Formula & Symmetry & Method & Result \\
\hline
tetragonal Pd9AlSn2 & #123 & r²SCAN & ħω_p (intraband, unscreened) 3.51 eV; minimum unscreened plasma energy over polarizations 3.36 eV; localised surface plasmon Q factor (−ε1/ε2) for 633 nm light 0.17; solar absorptivity of the opaque material 37 %; daylight transmittance of a 10 nm film 15 %; bandwidth of hyperbolic dispersion 0.00 eV \\
orthorhombic RhZn2 & #70 & r²SCAN & ħω_p (intraband, unscreened) 5.14 eV; minimum unscreened plasma energy over polarizations 3.89 eV; lowest plasmon energy 15.34 eV; solar absorptivity of the opaque material 43 %; daylight transmittance of a 10 nm film 25 %; bandwidth of hyperbolic dispersion 0.00 eV \\
orthorhombic MoGaB & #63 & r²SCAN & ħω_p (intraband, unscreened) 3.31 eV; minimum unscreened plasma energy over polarizations 2.32 eV; lowest plasmon energy 21.33 eV; solar absorptivity of the opaque material 51 %; daylight transmittance of a 10 nm film 23 %; bandwidth of hyperbolic dispersion 0.00 eV \\
rhombohedral Sr2CaZn9 & #166 & r²SCAN & ħω_p (intraband, unscreened) 4.85 eV; minimum unscreened plasma energy over polarizations 4.48 eV; lowest plasmon energy 11.30 eV; localised surface plasmon Q factor (−ε1/ε2) for 633 nm light 1.5; solar absorptivity of the opaque material 25 %; daylight transmittance of a 10 nm film 36 % \\
Zr2Cu2Sn & Cmmm & r²SCAN & ħω_p (intraband, unscreened) 3.97 eV; minimum unscreened plasma energy over polarizations 3.31 eV; lowest plasmon energy 15.39 eV; solar absorptivity of the opaque material 44 %; daylight transmittance of a 10 nm film 23 %; bandwidth of hyperbolic dispersion 0.00 eV \\
tetragonal Sr2Pd4AuGe3 & #115 & r²SCAN & ħω_p (intraband, unscreened) 4.82 eV; minimum unscreened plasma energy over polarizations 3.42 eV; lowest plasmon energy 12.52 eV; localised surface plasmon Q factor (−ε1/ε2) for 633 nm light 0.85; solar absorptivity of the opaque material 35 %; daylight transmittance of a 10 nm film 42 % \\
MgZr3P4 & P2/c & r²SCAN & ħω_p (intraband, unscreened) 3.93 eV; minimum unscreened plasma energy over polarizations 3.60 eV; lowest plasmon energy 18.43 eV; solar absorptivity of the opaque material 53 %; daylight transmittance of a 10 nm film 36 %; bandwidth of hyperbolic dispersion 0.00 eV \\
Ag3Zn & Pmmn & r²SCAN & ħω_p (intraband, unscreened) 8.46 eV; minimum unscreened plasma energy over polarizations 7.87 eV; localised surface plasmon Q factor (−ε1/ε2) for 633 nm light 5.0; solar absorptivity of the opaque material 11 %; daylight transmittance of a 10 nm film 43 %; bandwidth of hyperbolic dispersion 0.00 eV \\